Simulation summary

Cu2MgGeSe4 in I-42m, on the lattice of Cu2CdGeSe4 by B3PW91 -> computed Eg 1.44 eV
trigonal cesium tin antimonide (CsSnSb) in No. 156 by M06-SX -> computed Eg 0.42 eV
monoclinic magnesium cadmium mercury telluride (Mg2CdHgTe4) in No. 6 by LDA -> computed Eg 0.58 eV
monoclinic yttrium scandium oxide (YScO4) in No. 8, 9 GPa by HSE06 -> computed Eg 5.49 eV
Ga3AlP2As2 in P3m1, +1.6% uniaxial strain along [1-100] by HSE06 -> computed Eg 1.69 eV
monoclinic SnSi4Ge2C in No. 6, biaxially strained by +2% in the (001) plane by r²SCAN -> computed Eg 0.00 eV
LaSnO in P4/nmm by HISS -> computed Eg 0.00 eV
cubic CrRu2Ga intermetallic in No. 225 by TM -> computed Eg 0.00 eV